Computed values

PBEsol run on Ga2Al6P6BiSb [#8] finished: volume per atom = 22.6 Å³/atom